- alpha-alumina [R-3c], Zr–H complex (Zr_Al–H_i), charge -2, spin 1, about C3 symmetry, nucleus: Al with 6 O at 1.83 to 2.02 Å, 3.44 Å from the atom with the most spin, mean of 3 alike: HSE06 hybrid DFT (remark: the isotropic part lacks core polarization) principal ²⁷Al hyperfine coupling of smallest magnitude 5.06 MHz, ²⁷Al principal hyperfine constant Aii (middle in magnitude) 5.38 MHz, largest-magnitude principal component of A(²⁷Al) 6.76 MHz
- wurtzite aluminum nitride, Be–vacancy complex (Be_Al–V_N), charge +1, spin 1/2, about Cs symmetry, nucleus: Al with 4 N at 1.88 to 1.91 Å, 3.11 Å from the atom with the most spin: HSE06 hybrid DFT (remark: the isotropic part lacks core polarization) principal ²⁷Al hyperfine coupling of smallest magnitude 6.26 MHz, ²⁷Al principal hyperfine constant Aii (middle in magnitude) 6.28 MHz, largest-magnitude principal component of A(²⁷Al) 7.36 MHz